Simulation summary

| Formula | Symmetry | System | Functional | Remark | Result | measured |
|---|---|---|---|---|---|---|
| 1T-HfS2 | P-3m1 | Mg_Hf, substituted fraction x = 1/9 | GGA-PBEsol | doubtful: it includes the strain energy of another functional's geometry | substitution energy 4.2 eV | - |
| Na5Cl4Br | C2/m | - | HSE | - | volume 23 Å³ per atom | - |
| In3NPAs | Cm | - | GAM | - | calculated gap between filled and empty levels 0.000 eV | - |
| PtRbCsC2 | P3m1 | - | HSE | doubtful | hole mass (harmonic mean over directions) 0.419 m_e | - |
| TiRuO3 | R-3 | neutral Ti vacancy, 40-atom cell, from the pure elements | r2SCAN+D3(BJ) | - | formation energy 5.6 eV | - |
| epsilon-Al8Fe5 | - | Cr_Fe (13-fold site), substituted fraction x = 1/10 | r²SCAN | - | density of states within about 0.4 eV of the Fermi level 0.400 states/eV per atom; spin polarisation near the Fermi level -43.06 %; largest spin moment on one atom 2.409 μB | - |
| Sn6SSe5 | C2/m | (010) surface, d_slab = 12.6 Å | HISS | - | calculated smallest direct gap 1.265 eV | - |
| GaPtZrLi | F-43m | - | GGA-PBEsol | - | bulk modulus 143 GPa | - |
| YSc4InN6 | Pm | neutral N vacancy (next to 1 In and 5 Sc), 24-atom cell | GGA-PBEsol | - | calculated widest gap near the Fermi level 0.390 eV; calculated gap between filled and empty levels 0.000 eV | - |
| NbWTe4 | Cm | sheet, 1 layer | PET-OMat-S (machine-learned potential) | doubtful: it includes the strain energy of another functional's geometry | formation energy -0.3 eV per atom | - |
| Ta2NbSiC4 | P3m1 | - | r²SCAN | - | density of states within about 0.2 eV of the Fermi level 0.455 states/eV per atom | - |
| Ga8Te5S3 | P3m1 | Sb substituting for S (site 2 of 3), 1 in 9 | DFT-LDA | - | calculated widest gap near the Fermi level 0.244 eV; calculated gap between filled and empty levels 0.000 eV | - |
| CoPO4 | Pnma | Mg substituting for Co, 1 in 8 | HSE | not the ground state; doubtful: it includes the strain energy of another functional's geometry | substitution energy -1.1 eV | - |
| Ti2HfGe2 | P4/mbm | C_i^0, supercell of 30 atoms | r²SCAN | - | density of states within about 0.4 eV of the Fermi level 0.585 states/eV per atom | - |
| Cr2As | P4/nmm | - | GGA-PBEsol | doubtful | density of states within about 0.4 eV of the Fermi level 0.873 states/eV per atom; spin polarisation near the Fermi level -21.73 %; largest spin moment on one atom 1.365 μB | ordered moment 0.4 μB (Cu2Sb type, for Cr, M(I) site) |
| AlMo5Nb6 | C2/m | V_Mo^0 (site 3 of 3), supercell of 24 atoms | HSE | - | density of states within about 0.4 eV of the Fermi level 0.577 states/eV per atom | - |
| Sn2NiPd9 | P4/mmm | - | HSE | not the ground state; doubtful | density of states within about 0.4 eV of the Fermi level 0.666 states/eV per atom | - |
| Ir2Ti | Cmmm | - | r²SCAN | - | volume 15 Å³ per atom | - |
| Ti4P3 | I-43d | neutral P vacancy, 28-atom cell, P-rich | r2SCAN+rVV10 | - | formation energy 3.1 eV | - |
| AlCuPtMn | - | film with its surfaces parallel to the (110) planes, roughly 11 Å in thickness, outermost Al sites occupied by Cd | HSE | - | density of states within about 0.2 eV of the Fermi level 0.311 states/eV per atom; spin polarisation near the Fermi level -17.88 %; largest spin moment on one atom 4.376 μB | - |
| RuPtP | - | (110) film, about 8 Å thick, with Ni for the outermost Pt | HSE | - | work function 4.7 eV | - |
| La2Pt3HfGe4 | P-4m2 | Al substituting for Pt (4-fold site), 16.7% Al | r²SCAN | - | density of states within about 0.4 eV of the Fermi level 0.412 states/eV per atom | - |
| HgZnCuBSe4 | C2 | - | GGA-PBEsol | doubtful: the cell and its end members may not have kept one structure | energy of mixing from CuHg2BSe4 and CuZn2BSe4 in the I-4 structure -11.34 meV/atom | - |
| Ga2Ag3Sc2 | Cmmm | - | GGA-PBEsol | without LO-TO splitting | highest zone-center phonon frequency 279 cm⁻¹ | - |